{"compound": "Sr2Cu(BO3)2", "space_group": "C2/m", "method": "DFT (r2SCAN)", "magnetic moment [μB per atom]": 0.00}
{"compound": "intermetallic TaCo2Ni", "space_group": "P4/mmm", "method": "DFT (r2SCAN)", "magnetic moment [μB per atom]": 0.22}
{"compound": "Ce2WN4", "space_group": "I4/mmm", "method": "DFT (r2SCAN)", "magnetic moment [μB per atom]": 0.00}
{"compound": "nickel palladium antimonide Ni9PdSb2", "space_group": "P4/mmm", "method": "DFT (r2SCAN)", "magnetic moment [μB per atom]": 0.19}
{"compound": "zinc cobalt oxide Zn4CoO5", "space_group": "P3m1", "method": "r2SCAN+U", "magnetic moment [μB per atom]": 0.00}
{"compound": "manganese rhodium germanide MnRhGe", "space_group": "P63/mmc", "method": "DFT (r2SCAN)", "magnetic moment [μB per atom]": 1.33}
{"compound": "hafnium cobalt silicide Hf3Co2Si3", "space_group": "Cmcm", "method": "DFT (r2SCAN)", "magnetic moment [μB per atom]": 0.16}
{"compound": "intermetallic Ta5Co8", "space_group": "R-3m", "method": "DFT (r2SCAN)", "magnetic moment [μB per atom]": 0.00}